near-interface Si_Al in an a-Al2O3/a-InGaZnO4 stack, 0.9 Å into the amorphous Al2O3 from interface 1, at a site bonded to 4 O
functional: HSE
remark: one site in one model; shallow levels aren't counted
charge state stable throughout the band gap of amorphous InGaZnO4: 1 e

diamond cubic elemental silicon, carbon–nitrogen complex (C_i–N_i), net spin 1 μB at charge 0 and 0 μB at charge -1
functional: r²SCAN
generalised configuration coordinate offset ΔQ between the 0 and -1 charge states: 0.69 amu^½ Å
maximum atomic displacement between charge states 0 and -1: 0.05 Å

GaAl3P4 in P-43m, silicon interstitial defect (Si_i), an ordered alloy
functional: r²SCAN
remark: the guest may have taken a host atom's site
nearest-neighbour Si–P distance, charge state +4: 2.25 Å

Mn substituting for Ni at the coincidence interface of NiAl(110) with Ta-terminated WC-type TaN(0001), one solute atom per 1.51 nm², matched at 13:20 surface cells, rotated by 16.1°, TaN strained by 1.5% and -0.6%
functional: r²SCAN
remark: this method missed its lab check; an idealized interface, with no sites tried inside the TaN; the host has moments that may be an artifact; the conductor would break within itself first
change in ideal work of separation per segregant atom, Rice-Wang thermodynamic model, segregant on the NiAl fracture surface (negative if embrittling): -0.06 eV
change in interfacial work of separation ΔW_sep per area, solute on the NiAl side after fracture: -0.01 J/m^2